| crystal | system | theory | remark | ¹⁷O QCC (C_Q) [MHz] | electric-field-gradient (EFG) asymmetry η |
|---|---|---|---|---|---|
| a-InGaZnO$_4$ (cooling rate 270 K/ps) | O atom (bonded to 2 In and 2 Zn; 3.86 Å from the defect) at an O vacancy (charge +2; the missing O was bonded to 1 In, 1 Ga and 2 Zn; nearest metals In at 2.2 Å, Ga at 2.4 Å, Zn at 2.4 Å, Zn at 2.5 Å and In at 3.6 Å) | r2SCAN | such values missed their lab check; a learned potential made the glass; the sign means little, as η is near 1 | 3.70 | 0.97 |